Computed values

crystal	case	method	remark	binding energy (positive if bound) relative to a free H atom and a free OH radical (charge 0 before and after) [eV]	binding energy (positive if bound) relative to a free H atom and a free OH radical (Fermi level at the VBM of Si) [eV]	binding energy (positive if bound) relative to a free H atom and a free OH radical (Fermi level at mid-gap of Si) [eV]	binding energy (positive if bound) relative to a free H atom and a free OH radical (Fermi level at the CBM of Si) [eV]
regular Si-Si bond with added H and OH near the interface of Si4O5N2 on Si(001)	1.0 Å into the Si from interface 1	HISS	one site in one model; a lower structure may be missing; not checked against measurements	6.00	6.00	6.00	6.00